r2SCAN+rVV10 run on Pca2_1 ZrO2 (111) slab in vacuum (5 cation layers), polar c axis, Cl⁻ adsorption on the positive face and H⁺ adsorption on the negative face, 1 of each per 46 Å² surface cell (remark: not checked against measurements) finished: surface stress along the cell's 7.17 Å edge (positive if tensile) = 4.54 N/m, surface stress perpendicular to the cell's 7.17 Å edge (positive if tensile) = 2.50 N/m, magnitude of the shear surface stress along the cell's 7.17 Å edge = 0.05 N/m